DFT results

CaPdIn in No. 157, platinum substitutional on palladium (Pt_Pd) (next to 3 Ca and 6 In), 1/9 substitution; DFT (PBEsol); electronic DOS in a window of about ±0.4 eV centered on the Fermi energy: 0.492 states/eV per atom
FePt4PdP in No. 123, neutral oxygen interstitial (O_i), 28-atom simulation cell; GAM (remark: not the ground state); electronic DOS in a window of about ±0.4 eV centered on the Fermi energy: 0.622 states/eV per atom; spin polarisation near the Fermi level: -43.70 %; total spin moment m_s of the cell: 18.02 μ_B; largest single-site spin moment (m_max): 3.491 μ_B
PdAu14In in Amm2; HSE12s; electronic DOS in a window of about ±0.4 eV centered on the Fermi energy: 0.227 states/eV per atom
Ta5Nb3C8 in No. 123; hybrid DFT (HSE06); electronic DOS in a window of about ±0.4 eV centered on the Fermi energy: 0.275 states/eV per atom
LaYBi2 in R-3m, Si substituting for Bi, 1 in 14; r²SCAN+SOC; electronic DOS in a window of about ±0.4 eV centered on the Fermi energy: 0.208 states/eV per atom
V6MnIn in No. 200, neutral missing indium atom (Va_In), 32-atom simulation cell; vdW-DF-cx; electronic DOS in a window of about ±0.4 eV centered on the Fermi energy: 1.227 states/eV per atom
PuCoAl in No. 189; PBEsol+SOC; electronic DOS in a window of about ±0.4 eV centered on the Fermi energy: 1.906 states/eV per atom; largest single-site spin moment (m_max): 4.291 μ_B; maximum absolute m_orb over all atomic sites: 2.431 μ_B
CuGa5O8 in F-43m, neutral H interstitial, 28-atom cell; WC; electronic DOS in a window of about ±0.4 eV centered on the Fermi energy: 0.055 states/eV per atom; total spin moment m_s of the cell: 0.000 μ_B; largest single-site spin moment (m_max): 0.000 μ_B
Mg4YAu5 in P4/mmm, Zn substituting for Au (site 1 of 3), 1 in 20; DFT (r2SCAN); electronic DOS in a window of about ±0.4 eV centered on the Fermi energy: 0.345 states/eV per atom
RuCu8Al3 in P3m1, neutral Cu vacancy (site 6 of 8), 36-atom cell; hybrid DFT (HSE06); electronic DOS in a window of about ±0.4 eV centered on the Fermi energy: 0.296 states/eV per atom
Sr2Au4AgSn3 in No. 115, neutral missing strontium atom (v_Sr), 30-atom simulation cell; hybrid DFT (HSE06); electronic DOS in a window of about ±0.4 eV centered on the Fermi energy: 0.339 states/eV per atom
ScRh2CoC in No. 123; HISS; electronic DOS in a window of about ±0.4 eV centered on the Fermi energy: 0.139 states/eV per atom
Ti2NbB4 in No. 71, tantalum substitutional on niobium (Ta_Nb), 1/5 substitution; optB88-vdW; electronic DOS in a window of about ±0.4 eV centered on the Fermi energy: 0.329 states/eV per atom
Ca2Rh3Ni in No. 166, neutral carbon interstitial (C_i), 24-atom simulation cell; DFT (r2SCAN); electronic DOS in a window of about ±0.4 eV centered on the Fermi energy: 0.632 states/eV per atom
MoP (molybdenum phosphide) in No. 156, tungsten substitutional on molybdenum (W_Mo), 1/18 substitution; DFT (r2SCAN); electronic DOS in a window of about ±0.4 eV centered on the Fermi energy: 0.392 states/eV per atom
Co7NiSiGe3 in No. 6; DFT-LDA; electronic DOS in a window of about ±0.4 eV centered on the Fermi energy: 1.078 states/eV per atom; spin polarisation near the Fermi level: -7.47 %; largest single-site spin moment (m_max): 0.251 μ_B
CrNi6Sb in No. 123, iron substitutional on nickel (Fe_Ni) (next to 2 Cr, 8 Ni and 2 Sb), 1/24 substitution; DFT (r2SCAN); electronic DOS in a window of about ±0.4 eV centered on the Fermi energy: 0.891 states/eV per atom; spin polarisation near the Fermi level: 11.39 %; total spin moment m_s of the cell: 24.08 μ_B; largest single-site spin moment (m_max): 3.095 μ_B
Co8Li3ZnGe4 in No. 139; hybrid DFT (HSE06); electronic DOS in a window of about ±0.4 eV centered on the Fermi energy: 0.230 states/eV per atom
delta-AuSn in No. 194, silver substitutional on gold (Ag_Au), x_Ag = 4.17%; DFT (PBEsol) (remark: doubtful); electronic DOS in a window of about ±0.4 eV centered on the Fermi energy: 0.426 states/eV per atom
Y3PdAg2 in No. 164, lithium substitutional on palladium (Li_Pd), 1/6 substitution; optPBE-vdW; electronic DOS in a window of about ±0.4 eV centered on the Fermi energy: 0.752 states/eV per atom
HfRh3Ge2 in No. 194, neutral missing rhodium atom (v_Rh) (14-fold site), 36-atom simulation cell; DFT (r2SCAN); electronic DOS in a window of about ±0.4 eV centered on the Fermi energy: 0.380 states/eV per atom
Zr3V2C5 in No. 12, neutral missing zirconium atom (Va_Zr) (site 2 of 2), 30-atom simulation cell; DFT (PBEsol); electronic DOS in a window of about ±0.4 eV centered on the Fermi energy: 0.321 states/eV per atom
Cu4SnGeTe6 in No. 8; hybrid DFT (HSE06); electronic DOS in a window of about ±0.4 eV centered on the Fermi energy: 0.075 states/eV per atom
BaSrMg2Si2 in No. 99, neutral missing silicon atom (v_Si) (site 1 of 2), 24-atom simulation cell; DFT (PBEsol); electronic DOS in a window of about ±0.4 eV centered on the Fermi energy: 0.400 states/eV per atom
Nb3Te in No. 223, magnesium substitutional on niobium (Mg_Nb), 1/24 substitution; r²SCAN+SOC; electronic DOS in a window of about ±0.4 eV centered on the Fermi energy: 0.532 states/eV per atom
Sc3Se in P1, neutral Sc vacancy (14-fold site), 32-atom cell; DFT (r2SCAN); electronic DOS in a window of about ±0.4 eV centered on the Fermi energy: 1.086 states/eV per atom
TaCo2Al in No. 225, tin substitutional on cobalt (Sn_Co), 1/16 substitution; DFT (r2SCAN); electronic DOS in a window of about ±0.4 eV centered on the Fermi energy: 0.176 states/eV per atom; spin polarisation near the Fermi level: 81.68 %; total spin moment m_s of the cell: 17 μ_B; largest single-site spin moment (m_max): 1.268 μ_B
BaCaMg in No. 107, copper substitutional on magnesium (Cu_Mg), 1/9 substitution; N12-SX; electronic DOS in a window of about ±0.4 eV centered on the Fermi energy: 0.875 states/eV per atom
MnCo2Sn in Fm-3m, Rh substituting for Co, 1 in 16; DFT (PBEsol); electronic DOS in a window of about ±0.4 eV centered on the Fermi energy: 0.442 states/eV per atom; total spin moment m_s of the cell: 40.15 μ_B; largest single-site spin moment (m_max): 3.183 μ_B
rhombohedral Mn5Al8, hafnium substitutional on manganese (Hf_Mn) (next to 3 Al and 9 Mn), 1/10 substitution; HISS; electronic DOS in a window of about ±0.4 eV centered on the Fermi energy: 0.411 states/eV per atom; spin polarisation near the Fermi level: -16.75 %; total spin moment m_s of the cell: 33.3 μ_B; largest single-site spin moment (m_max): 4.213 μ_B
GeSi3C3Sn in No. 156, phosphorus substitutional on silicon (P_Si) (site 2 of 6), x_P = 16.7%; DFT (r2SCAN); electronic DOS in a window of about ±0.4 eV centered on the Fermi energy: 0.133 states/eV per atom
D019 Ti3Sn, gallium substitutional on tin (Ga_Sn), 1/6 substitution; r²SCAN+D3(BJ)-ATM; electronic DOS in a window of about ±0.4 eV centered on the Fermi energy: 1.036 states/eV per atom